Computed values

compound & symmetry & theory & result \\
\hline
Ag$_2$BaSnTe$_4$ & I222, orthorhombic & r2SCAN+rVV10 & heat of formation -0.6 eV/atom \\
lithium hexafluorohafnate & P$\bar{3}$1m, trigonal & r²SCAN & optical permittivity ε$_{opt}$ 2.23; frequency of the lowest-lying optical mode 157 cm^-1; highest Γ-point phonon frequency including LO–TO splitting 607 cm^-1; summed width of the hyperbolic frequency windows 130 cm^-1; lowest polar phonon frequency 157 cm^-1 \\
AgCuI$_2$ & P$\bar{4}$m2, tetragonal & HSE & theoretical smallest direct band-gap energy E$_g$,dir 2.34 eV \\
NaTaTe$_2$ & P6$_3$/mmc, hexagonal & HSE06+D3 & V/N 23 Å³ per atom \\